[HSE06-D3(BJ)//r2SCAN+rVV10] amorphous HfO2 with 6.7×10¹⁴ OH/cm², reaction O-[C3H9Si]* + HfCp(OMe)3 → O-Hf(C5H5)(OMe)2* + [C3H9Si]OMe (HfCp(OMe)3 = (cyclopentadienyl)trimethoxohafnium) at a full inhibitor layer of (dimethylamino)trimethylsilane (bound by SiMe3(NMe2) + H* → SiC3H9* + C2H7N; 2.5 per nm²), 1.19 nm² of surface per supercell (remark: not checked against measurements; one patch of a glass that a learned potential made): reaction energy (from the separated reactants to the adsorbed products) = 0.03 eV